- CoNiCl$_6$ [#162]: DFT (LDA) spin polarisation of the electronic states near the Fermi level 32.61 %, maximum local spin moment 0.707 μB
- Li$_3$CrH$_6$ [#12]: hybrid DFT (HSE06) atomic volume 8.3 Å^3/atom
- MgPd$_5$AlGa [#107]: MS0 density of electronic states g(E) within roughly 0.2 eV on either side of the Fermi level 0.334 states/eV per atom
- neptunium phosphide [#225]: hybrid DFT (HSE06) atomic volume 22.6 Å^3/atom
- pseudobrookite-type magnesium dititanate: hybrid DFT (HSE06) theoretical smallest direct gap 4.564 eV; vs experiment: band gap 3.4 eV (pseudobrookite)
- MnCoNi4 [Pmmm]: SCAN+rVV10 density of electronic states g(E) within roughly 0.2 eV on either side of the Fermi level 0.744 states/eV per atom, spin polarisation of the electronic states near the Fermi level -55.71 %, maximum local spin moment 3.443 μB
- BaIrPtO$_6$ [#149], (0001) in-plane biaxial strain of -0.5%: r2SCAN+SOC (remark: doubtful: the gap is so narrow that the bands may be crossed or inverted) theoretical VBM–CBM gap 0.12 eV
- Na$_4$Au$_2$I$_5$Cl [#12]: SevenNet-l3i5 (machine-learned potential) (remark: without LO-TO splitting) highest Γ-point phonon frequency 170 cm-1
- Ba2UAu2S5 [C2/m]: PET-OMat-S+D3(BJ) (machine-learned potential) min. optical phonon freq. at Γ (imag. as negative) 30.94 cm-1
- antimony monophosphide [#12], pressure: 2 GPa: DFT-PBEsol density of electronic states g(E) within roughly 0.2 eV on either side of the Fermi level 0.275 states/eV per atom, ⟨v$_F$⟩ 8.407 10⁵ m/s
- Pb2TiTaO6 [P4/mmm]: PET-OMat-S (machine-learned potential) atomic volume 13.2 Å^3/atom
- SiMnSe$_4$ [#12], cell parameters taken from TiMnSe$_4$: optPBE-vdW density of electronic states g(E) within roughly 0.2 eV on either side of the Fermi level 0.205 states/eV per atom, spin polarisation of the electronic states near the Fermi level -5.89 %, maximum local spin moment 2.895 μB